DFT results

Calculations on mobile electrons in KBe2BO3F2 in R-3c with r2SCAN + SOC yield a thermopower S with 1e+18 carriers/cm³ at 300 K of -425 uV/K, a thermopower S with 1e+19 carriers/cm³ at 300 K of -233 uV/K and a thermopower S with 1e+20 carriers/cm³ at 300 K of -78 uV/K.
With HSE06 + SOC, we obtain for positive charge carriers (holes) in In2GeTe4 in I-4 a thermopower S with 1e+18 carriers/cm³ at 600 K of 688 uV/K, a thermopower S with 1e+19 carriers/cm³ at 600 K of 491 uV/K, a thermopower S with 1e+20 carriers/cm³ at 600 K of 295 uV/K and a thermopower S with 1e+21 carriers/cm³ at 600 K of 106 uV/K.
Calculations on beta-SeO2 with r2SCAN and r2SCAN+rVV10 yield a n (E ∥ a) of 2.161, an index of refraction for b-polarized light of 1.968 and a refractive index n_c (E ∥ c) of 1.846. When SeO2 (P42/mbc) is measured, the refractive index is 1.76 (at 589 nm, in the basal plane) and the refractive index is 1.76 (at 589 nm).
With HSE06 + SOC, we obtain for Ag2Y2TeSe3 in Cm a Seebeck coefficient at zero doping and 900 K with 1/τ(E) ∝ DOS(E) of 212 uV/K.
With r2SCAN+rVV10, we obtain for BiMgBa2Sb in Cmc2_1 a mean vibrational wavenumber of the Ba sublattice of 79 cm^-1, a mean vibrational wavenumber of the Mg sublattice of 193 cm^-1, a mean vibrational wavenumber of the Bi sublattice of 69 cm^-1 and a mean vibrational wavenumber of the Sb sublattice of 95 cm^-1.
With r²SCAN, we obtain for Ti4GaN3 in P6_3/mmc a TCR at 300 K of 0.45 % per K, a specific electrical resistance at 77 K of 3.3 micro-ohm cm, a lowest 8 nm nanowire resistivity among the three axes at 300 K of 100 micro-ohm cm, an electronic mean free path λ at T = 300 K weighted by contribution to the current of 11 nm, a Drude scattering time τ at 300 K of 36 fs and an electronic thermal conductivity from the Wiedemann–Franz law at 300 K of 15 W/mK.
With r2SCAN+rVV10, we obtain for 1T''-NbTe2 (at 600 K) a 100 × F_cubic/F_harmonic at classical thermal displacements of 23, a 100 × τ_4ph⁻¹/τ_total⁻¹ for heat-carrying modes of 10 and a wave-like tunneling share of κ_L in percent of 4.
With r2SCAN+U, we obtain for Sr3Cr2MoO9 in P-3m1 (remark: has imaginary modes) a most negative phonon frequency of -62 cm^-1 and a largest phonon frequency in the Brillouin zone of 819 cm^-1.
Calculations on Al5As3S3 in Pmm2 with r²SCAN yield a frequency of the strongest IR mode of 373 cm^-1, an I_IR of the strongest band of 1043 km/mol, a total integrated IR intensity of 4837 km/mol and a frequency of the highest polar LO mode of 551 cm^-1.
With r2SCAN+U, we obtain for MnGe2F6 in P2_1/c a minimum germanium–fluorine bond distance d_min of 1.87 Å and a minimum manganese–fluorine bond distance d_min of 2.12 Å.
Calculations on HgCu2SiSe4 in Pmn2_1 with r2SCAN + SOC (remark: The undoped crystal's own electrons and holes change the coefficient by 10 μV/K or more up to 10¹⁹ per cm³ at 600 K and up to 10²⁰ at 900 K, and the second set's often at heavier doping and lower temperature too. Those values, of which some even have their sign reversed, hang on the gap, and on giving electrons and holes the same relaxation time. r2SCAN usually makes a gap too narrow. HSE06 gives these bands a gap of 1.01 eV) yield a Seebeck coefficient at zero doping and 300 K with 1/τ(E) ∝ DOS(E) of -458 uV/K, a Seebeck coefficient at zero doping and 600 K with 1/τ(E) ∝ DOS(E) of -215 uV/K and a Seebeck coefficient at zero doping and 900 K with 1/τ(E) ∝ DOS(E) of -139 uV/K.
With r²SCAN, we obtain for Al2TeS4 in I4/m (at 600 K) a 100 × F_cubic/F_harmonic at classical thermal displacements of 23, a 100 × τ_4ph⁻¹/τ_total⁻¹ for heat-carrying modes of 14 and a wave-like tunneling share of κ_L in percent of 7.
Calculations on ZrHfS6 in Pm (at 600 K) with r2SCAN+rVV10 yield a 100 × F_cubic/F_harmonic at classical thermal displacements of 23, a 100 × τ_4ph⁻¹/τ_total⁻¹ for heat-carrying modes of 14 and a wave-like tunneling share of κ_L in percent of 3.
With r2SCAN + SOC, we obtain for In3AsTeSe2 in Cm (remark: The undoped crystal's own electrons and holes change the coefficient by 10 μV/K or more up to 10¹⁹ per cm³ at 900 K, and the second set's often at heavier doping and lower temperature too. Those values hang on the gap, and on giving electrons and holes the same relaxation time. r2SCAN usually makes a gap too narrow. HSE06 gives these bands a gap of 1.10 eV) a Seebeck coefficient at zero doping and 600 K with 1/τ(E) ∝ DOS(E) of -565 uV/K and a Seebeck coefficient at zero doping and 900 K with 1/τ(E) ∝ DOS(E) of -364 uV/K.
With r2SCAN + SOC, we obtain for positive charge carriers (holes) in double perovskite MoMgBa2O6 a thermopower S with 1e+18 carriers/cm³ at 600 K of 827 uV/K, a thermopower S with 1e+19 carriers/cm³ at 600 K of 629 uV/K, a thermopower S with 1e+20 carriers/cm³ at 600 K of 430 uV/K and a thermopower S with 1e+21 carriers/cm³ at 600 K of 234 uV/K.
Calculations on rhombohedral YOF with r²SCAN yield a percentage change in lattice constant a for a volume change of 1% of 0.31 and a percent expansion of the c axis for 1% volume expansion of 0.39.
With r2SCAN+rVV10, we obtain for Ga2Te5 in Cmc21 (at 600 K) a lattice component of thermal conductivity (κ_l) of 1.2 W/mK, a monoisotopic lattice thermal conductivity of 1.3 W/mK, a lattice thermal conductivity κ_L for 100 nm grains of 1.0 W/mK, a lattice thermal diffusivity α_L of 0.98 mm²/s, a constant-volume volumetric heat capacity ρc_v of 1.27 MJ/(m³ K) and a heat-capacity-weighted mean anharmonic linewidth relative to frequency (%) of 3.6.
With r²SCAN, we obtain for Mg4P6ON12 in I-43m a frequency of the highest polar LO mode of 1178 cm^-1.
Calculations on Mn3Sr4O10 in Cmce with r2SCAN+U yield a Sr root mean square displacement (1D RMSD) at 298 K of 0.087 Å, a Mn root mean square displacement (1D RMSD) at 298 K of 0.061 Å and an O root mean square displacement (1D RMSD) at 298 K of 0.091 Å.
With r2SCAN+U, we obtain for Ba2FeTaO6 in Fm-3m a Ba root mean square displacement (1D RMSD) at 0 K of 0.034 Å, a Fe root mean square displacement (1D RMSD) at 0 K of 0.039 Å, a Ta root mean square displacement (1D RMSD) at 0 K of 0.026 Å and an O root mean square displacement (1D RMSD) at 0 K of 0.057 Å.
With r2SCAN + SOC, we obtain for mobile electrons in C6H4AgN5 in P-1 (remark: The electrons are so heavy that they may hop rather than move in bands, which the calculation assumes) a maximum S²σ/τ at 300 K of 5.7 ×10¹⁰ W/(m K² s), a maximum S²σ/τ at 600 K of 4.9 ×10¹⁰ W/(m K² s) and a maximum S²σ/τ at 900 K of 4.3 ×10¹⁰ W/(m K² s).
Calculations on positive charge carriers (holes) in Si7C in P-43m with r2SCAN + SOC (remark: The undoped crystal's own electrons and holes change the coefficient by 10 μV/K or more up to 10²⁰ per cm³ at 300 K, up to 10²⁰ at 600 K and up to 10²⁰ at 900 K, and the second set's often at heavier doping and lower temperature too. Those values hang on the overlap, and on giving electrons and holes the same relaxation time. r2SCAN can close a real gap. HSE06 gives these bands a gap of 0.20 eV) yield a thermopower S with 1e+18 carriers/cm³ at 600 K of 51 uV/K, a thermopower S with 1e+19 carriers/cm³ at 600 K of 57 uV/K, a thermopower S with 1e+20 carriers/cm³ at 600 K of 96 uV/K and a thermopower S with 1e+21 carriers/cm³ at 600 K of 77 uV/K.
With r2SCAN and r2SCAN+rVV10, we obtain for BaCaMgBi2 in Cmc21 (remark: signs depend on the cell's orientation) a clamped-ion electro-optic coefficient r33 of 2.07 pm/V, a clamped-ion electro-optic coefficient r51 of 0.62 pm/V, a clamped-ion electro-optic coefficient r42 of -0.21 pm/V, a clamped-ion electro-optic coefficient r13 of 0.61 pm/V and a clamped-ion electro-optic coefficient r23 of -0.21 pm/V.
With r2SCAN+rVV10, we obtain for YSbSe3 in P2_1/m a minimum antimony–selenium bond distance d_min of 2.64 Å and a minimum yttrium–selenium bond distance d_min of 2.84 Å.